{"formula": "amorphous InGaZnO4", "case": "In atom (neighbours O at 2.00, 2.13 and 2.15 Å; H at 1.73 Å; nearest metal Zn at 3.29 Å; 1.73 Å from the defect) at an O vacancy holding one H (charge -1; as H on metal; the missing O was bonded to 3 In and 1 Zn; nearest metals Zn at 1.5 Å, Zn at 1.7 Å, Zn at 1.8 Å, Zn at 2.4 Å and Zn at 3.2 Å)", "xc": "r2SCAN ΔSCF", "remark": "not checked against measurements; a learned potential made the glass; metals trap two of the electrons, and in HSE06 such forms are almost never as stable as charge +1; includes a lasting rearrangement of the glass; without the cell's charged background, about 0.2 eV higher per unit of positive charge", "In 3d XPS binding energy shift vs. the mean over In atoms in the defect-free film [eV]": -0.14}
{"formula": "cubic In2O3", "case": "hafnium on the indium site, charge +1, on the In site with 6 O at 2.13 to 2.23 Å, atom: In with 6 O at 2.17 to 2.24 Å, 3.4 Å from the defect", "xc": "r2SCAN ΔSCF", "remark": "such values missed their lab check, which had only other elements", "indium 3d core-electron binding energy minus its value at the same site in the defect-free lattice [eV]": 0.45, "ΔE_B(In 3d) relative to the perfect-crystal In site average [eV]": 0.41, "In 3d initial-state CLS vs. the equivalent site in defect-free bulk [eV]": 0.45, "final-state contribution to the In 3d core-level shift relative to the same site in the perfect crystal [eV]": 0.00}
{"formula": "amorphous In-Ga-Zn oxide (In:Ga:Zn = 1:2:1)", "case": "In atom (with a share of the trapped electrons; neighbours O at 2.11, 2.13, 2.31 and 2.50 Å; nearest metal In at 2.92 Å; 2.64 Å from the defect) at interstitial H (charge -1; as a hydroxyl; nearest metals In at 2.5 Å, In at 2.6 Å, In at 2.6 Å, Ga at 2.9 Å and In at 3.0 Å)", "xc": "LAK ΔSCF on r2SCAN geometries", "remark": "not checked against measurements; a learned potential made the glass; it may ionize in a larger cell; metals trap two of the electrons, and in HSE06 such forms are almost never as stable as charge +1; includes a lasting rearrangement of the glass; without the cell's charged background, about 0.2 eV higher per unit of positive charge", "In 3d XPS binding energy shift vs. the mean over In atoms in the defect-free film [eV]": -0.49}
{"formula": "amorphous In-Ga-Zn-O (In:Ga:Zn = 10:1:1)", "case": "In atom (neighbours O at 2.02, 2.03 and 2.06 Å; H at 1.79 Å; nearest metal Ga at 3.37 Å; 1.79 Å from the defect) at an O vacancy holding one H (charge +1; as H on metal; the missing O was bonded to 3 In; nearest metals In at 1.8 Å, In at 2.2 Å, In at 2.3 Å, In at 3.2 Å and In at 3.6 Å)", "xc": "HSE06 ΔSCF on r2SCAN geometries", "remark": "not checked against measurements; a learned potential made the glass; without the cell's charged background, about 0.2 eV higher per unit of positive charge", "In 3d XPS binding energy shift vs. the mean over In atoms in the defect-free film [eV]": 0.69}
{"formula": "amorphous In-Ga-Zn-O (In:Ga:Zn = 2:2:1)", "case": "In atom (with a share of the trapped electrons; neighbours O at 2.12, 2.16, 2.23, 2.29 and 2.41 Å; nearest metal In at 2.87 Å; 3.69 Å from the defect) at interstitial H (charge -1; as a hydroxyl; nearest metals Ga at 2.6 Å, In at 2.6 Å, Ga at 2.6 Å, In at 2.7 Å and Ga at 3.1 Å)", "xc": "HSE06 ΔSCF on r2SCAN geometries", "remark": "not checked against measurements; a learned potential made the glass; it may ionize in a larger cell; metals trap two of the electrons, and in HSE06 such forms are almost never as stable as charge +1; without the cell's charged background, about 0.2 eV higher per unit of positive charge", "In 3d XPS binding energy shift vs. the mean over In atoms in the defect-free film [eV]": -0.13}
{"formula": "amorphous In-Ga-Zn-O (In:Ga:Zn = 4:1:1)", "case": "In atom (neighbours O at 2.12, 2.14, 2.15, 2.19 and 2.21 Å; H at 1.95 Å; nearest metal Ga at 3.09 Å; 1.95 Å from the defect) at an O vacancy holding one H (charge +1; as H on metal; the missing O was bonded to 3 In and 1 Ga; nearest metals In at 2.2 Å, In at 2.3 Å, Zn at 2.8 Å, In at 2.8 Å and Ga at 3.3 Å)", "xc": "HSE06 ΔSCF on r2SCAN geometries", "remark": "not checked against measurements; a learned potential made the glass; without the cell's charged background, about 0.2 eV higher per unit of positive charge", "In 3d XPS binding energy shift vs. the mean over In atoms in the defect-free film [eV]": -0.09}
{"formula": "amorphous In-Ga oxide (In:Ga = 1:1)", "case": "In atom (with a share of the trapped electrons; neighbours O at 2.12, 2.31, 2.34, 2.37 and 2.48 Å; nearest metal In at 2.98 Å; 1.89 Å from the defect) at an O vacancy (charge 0; the missing O was bonded to 3 In; nearest metals In at 1.7 Å, In at 1.9 Å, In at 2.6 Å, Ga at 3.4 Å and Ga at 3.5 Å)", "xc": "LAK ΔSCF on r2SCAN geometries", "remark": "not checked against measurements; a learned potential made the glass", "In 3d XPS binding energy shift vs. the mean over In atoms in the defect-free film [eV]": -0.10}
{"formula": "amorphous In-Ga-Zn-O (In:Ga:Zn = 4:2:3)", "case": "In atom (neighbours O at 2.06, 2.06, 2.12, 2.19 and 2.22 Å; nearest metal Zn at 3.00 Å; 2.7 Å from the defect) at interstitial H (charge +1; as a hydroxyl; nearest metals In at 2.6 Å, In at 2.7 Å, Zn at 2.9 Å, In at 3.2 Å and In at 3.3 Å)", "xc": "HSE06 ΔSCF on r2SCAN geometries", "remark": "not checked against measurements; a learned potential made the glass; without the cell's charged background, about 0.2 eV higher per unit of positive charge", "In 3d XPS binding energy shift vs. the mean over In atoms in the defect-free film [eV]": 0.42}